DFT results

Compound	System	Method	Remark	Result
F on O's site in amorphous InGaZnO4 of low density (5.53 g/cm³)	at an O site originally bonded to In at 2.13 Å, In at 2.16 Å, In at 2.22 Å, In at 2.34 Å	DD-PBE0	a learned potential made the glass; not checked against measurements; one site in one model	reaction energy of filling the O vacancy (negative if favourable) (from ½F2, charge 0 when empty and +1 when filled, Fermi level at the conduction band minimum) -3.67 eV; reaction energy of filling the O vacancy (negative if favourable) (from ½F2, charge +2 when empty and +1 when filled, Fermi level at the conduction band minimum) -5.83 eV
O-site Cl dopant in amorphous InGaZnO (In/Ga/Zn = 2/1/2)	mean over sites	HSE06	a learned potential made the glass; not checked against measurements	reaction energy of filling the O vacancy (negative if favourable) (from ½Cl2, charge 0 when empty and +1 when filled, Fermi level at the conduction band minimum) -1.61 eV; reaction energy of filling the O vacancy (negative if favourable) (from ½Cl2, charge +2 when empty and +1 when filled, Fermi level at the conduction band minimum) -1.84 eV
N on O's site in amorphous In-Ga-Zn oxide (In:Ga:Zn = 2:3:1)	at an O site originally bonded to Ga at 1.86 Å, Zn at 2.05 Å, In at 2.10 Å, In at 2.30 Å	HSE06 (relaxed in HSE06)	a learned potential made the glass; not checked against measurements, and a related check on crystals missed; one site in one model	reaction energy of filling the O vacancy (negative if favourable) (from ½N2, charge 0 when empty and -1 when filled, Fermi level at the conduction band minimum) 0.41 eV; reaction energy of filling the O vacancy (negative if favourable) (from ½N2, charge +2 when empty and -1 when filled, Fermi level at the conduction band minimum) 1.03 eV
O-site N dopant in amorphous InGaZnO (In/Ga/Zn = 1/2/1)	at an O site originally bonded to Zn at 1.93 Å, Zn at 1.94 Å, Zn at 2.01 Å, Ga at 2.02 Å	HSE06	a learned potential made the glass; not checked against measurements, and a related check on crystals missed; one site in one model	reaction energy of filling the O vacancy (negative if favourable) (from ½N2, charge 0 when empty and -1 when filled, Fermi level at the conduction band minimum) 0.69 eV; reaction energy of filling the O vacancy (negative if favourable) (from ½N2, charge +2 when empty and -1 when filled, Fermi level at the conduction band minimum) 0.95 eV
N on O's site in amorphous In-Zn oxide (In:Zn = 1:1)	at an O site originally bonded to Zn at 1.93 Å, In at 2.11 Å, In at 2.13 Å, In at 2.62 Å	DD-PBE0	a learned potential made the glass; not checked against measurements, and a related check on crystals missed; one site in one model	reaction energy of filling the O vacancy (negative if favourable) (from ½N2, charge 0 when empty and -1 when filled, Fermi level at the conduction band minimum) 0.59 eV; reaction energy of filling the O vacancy (negative if favourable) (from ½N2, charge +2 when empty and -1 when filled, Fermi level at the conduction band minimum) 0.01 eV
O-site Cl dopant in amorphous InGaZnO (In/Ga/Zn = 1/1/2)	at an O site originally bonded to Zn at 1.93 Å, Zn at 2.01 Å, In at 2.08 Å, Zn at 2.11 Å	DD-PBE0	a learned potential made the glass; not checked against measurements; one site in one model	reaction energy of filling the O vacancy (negative if favourable) (from ½Cl2, charge 0 when empty and +1 when filled, Fermi level at the conduction band minimum) -0.99 eV; reaction energy of filling the O vacancy (negative if favourable) (from ½Cl2, charge +2 when empty and +1 when filled, Fermi level at the conduction band minimum) -2.70 eV
N on O's site in amorphous In-Ga-Zn oxide (In:Ga:Zn = 2:1:3)	at an O site originally bonded to Zn at 1.88 Å, Zn at 1.92 Å, In at 2.04 Å	HSE06	a learned potential made the glass; not checked against measurements, and a related check on crystals missed; one site in one model	reaction energy of filling the O vacancy (negative if favourable) (from ½N2, charge 0 when empty and -1 when filled, Fermi level at the conduction band minimum) 1.25 eV; reaction energy of filling the O vacancy (negative if favourable) (from ½N2, charge +2 when empty and -1 when filled, Fermi level at the conduction band minimum) 1.03 eV
F_O in amorphous In-Ga oxide (In:Ga = 1:2)	at an O site originally bonded to Ga at 1.88 Å, Ga at 1.91 Å, Ga at 1.95 Å	HISS	a learned potential made the glass; not checked against measurements; one site in one model	reaction energy of filling the O vacancy (negative if favourable) (from ½F2, charge 0 when empty and +1 when filled, Fermi level at the conduction band minimum) -4.81 eV; reaction energy of filling the O vacancy (negative if favourable) (from ½F2, charge +2 when empty and +1 when filled, Fermi level at the conduction band minimum) -5.47 eV